(1 0 0) half-Heusler yttrium palladium bismuthide surface by DFT-r2SCAN (remark: on (100), S next to Pd and Y, H to Pd, at a higher saddle than the lowest, with the bond at 1.79 Å) → r²SCAN transition state energy for dissociative chemisorption of H<sub>2</sub>S -0.559 eV
(1 2 1) FePt<sub>4</sub> surface (No. 87) by DFT-r2SCAN (remark: on (121), S next to Fe, H to Pt, at a higher saddle than the lowest, with the bond at 1.84 Å) → r²SCAN transition state energy for dissociative chemisorption of H<sub>2</sub>S -0.461 eV
neodymium palladium germanide NdPd2Ge (Pnma, No. 62), (201) facet by DFT-r2SCAN (remark: on (201), S next to Nd and Pd, H to Pd, at a higher saddle than the lowest, with the bond at 1.62 Å) → r²SCAN transition state energy for dissociative chemisorption of H<sub>2</sub>S -0.7 eV
(1 0 1) BaPd<sub>4</sub>P<sub>2</sub> surface (No. 136) by DFT-r2SCAN (remark: on (101), S next to Ba, H to Pd) → r²SCAN transition state energy for dissociative chemisorption of H<sub>2</sub>S -0.723 eV